Simulation summary

Q: What does hybrid DFT (HSE06) give for tetragonal strontium chromite [P4/mmm]?
A: The electron effective mass along the lightest direction is 0.19 m_e, the electron effective mass mn* (density of states) is 0.99 m_e, the effective DOS Nc (T = 300 K) is 2.5e+19 per cm³, the valence-band hole effective mass is 2.3 m_e, the effective mass of holes mh along the lowest-mass direction is 1.2 m_e and the mh* in the heaviest direction is 4.7 m_e.

Task: estimate the HSE06 + spin-orbit coupling result for AgHg₂InSe₄ [I-42m].
Answer: electron effective mass along the lightest direction 0.045 m_e, me* (heaviest direction) 0.049 m_e, electron effective mass mn* (density of states) 0.041 m_e, effective DOS Nc (T = 300 K) 2.1e+17 per cm³, valence-band hole effective mass 0.73 m_e and effective mass of holes mh along the lowest-mass direction 0.62 m_e

Q: What does hybrid DFT (HSE06) give for LaIrO₅ [P-1]?
A: The electron effective mass along the lightest direction is 0.60 m_e, the me* (heaviest direction) is 2.7 m_e, the electron effective mass mn* (density of states) is 1.1 m_e, the effective DOS Nc (T = 300 K) is 3e+19 per cm³, the valence-band hole effective mass is 3.7 m_e and the effective mass of holes mh along the lowest-mass direction is 1.8 m_e.

Q: What does hybrid DFT (HSE06) give for Sr₃NiRhO₆ [R-3c]?
A: The electron effective mass along the lightest direction is 6.3 m_e, the me* (heaviest direction) is 11 m_e, the electron effective mass mn* (density of states) is 6.3 m_e, the effective DOS Nc (T = 300 K) is 4e+20 per cm³, the valence-band hole effective mass is 2.3 m_e and the effective mass of holes mh along the lowest-mass direction is 1.5 m_e.

Q: What does HSE06 + spin-orbit coupling give for Ag₂BeSnTe₄ [I-42m]?
A: The electron effective mass along the lightest direction is 0.19 m_e, the me* (heaviest direction) is 0.53 m_e, the electron effective mass mn* (density of states) is 0.44 m_e and the effective DOS Nc (T = 300 K) is 7.4e+18 per cm³.

Q: What does HSE06 + spin-orbit coupling give for Cu₂HgSnTe₃Se [Cm]?
A: The electron effective mass along the lightest direction is 0.14 m_e, the me* (heaviest direction) is 0.21 m_e, the electron effective mass mn* (density of states) is 0.16 m_e, the effective DOS Nc (T = 300 K) is 1.6e+18 per cm³, the valence-band hole effective mass is 0.40 m_e and the effective mass of holes mh along the lowest-mass direction is 0.27 m_e.

Task: estimate the HSE06 + spin-orbit coupling result for AgIn₃Sb₂Te₂ [P-4m2].
Answer: electron effective mass along the lightest direction 0.039 m_e, me* (heaviest direction) 0.042 m_e, electron effective mass mn* (density of states) 0.033 m_e, effective DOS Nc (T = 300 K) 1.5e+17 per cm³, valence-band hole effective mass 0.41 m_e and effective mass of holes mh along the lowest-mass direction 0.40 m_e

Q: What does hybrid DFT (HSE06) give for YIrO₄ [P2₁/c]?
A: The electron effective mass along the lightest direction is 1.7 m_e, the me* (heaviest direction) is 41 m_e, the electron effective mass mn* (density of states) is 6.8 m_e, the effective DOS Nc (T = 300 K) is 4.5e+20 per cm³, the valence-band hole effective mass is 3.1 m_e and the effective mass of holes mh along the lowest-mass direction is 2.2 m_e.

Task: estimate the HSE06 + spin-orbit coupling result for Cu₂CdSnTe₂Se₂ [Fmm2].
Answer: electron effective mass along the lightest direction 0.12 m_e, me* (heaviest direction) 0.13 m_e, electron effective mass mn* (density of states) 0.11 m_e, effective DOS Nc (T = 300 K) 9.5e+17 per cm³, valence-band hole effective mass 0.36 m_e and effective mass of holes mh along the lowest-mass direction 0.18 m_e

Q: What does HSE06 + spin-orbit coupling give for Ba₂AgSi₃ [Fddd]?
A: The electron effective mass along the lightest direction is 0.52 m_e, the me* (heaviest direction) is 1.2 m_e, the electron effective mass mn* (density of states) is 0.81 m_e, the effective DOS Nc (T = 300 K) is 1.8e+19 per cm³, the valence-band hole effective mass is 0.95 m_e and the effective mass of holes mh along the lowest-mass direction is 0.67 m_e.